Calculations on interstitial H in amorphous In-Ti oxide (In:Ti = 5:1) with r2SCAN meta-GGA (remark: a learned potential made the glass; not checked against measurements; the RPA puts such levels lower in energy; single trapped electrons weren't searched, and may be lower in hybrids) yield a SD over samples of ε(+1/-1) (most stable site for each charge, hydride only at q = -1) of 0.08 eV and an inter-sample standard deviation of the +1/-1 thermodynamic charge transition level, between the lowest-energy sites of each charge state of 0.08 eV.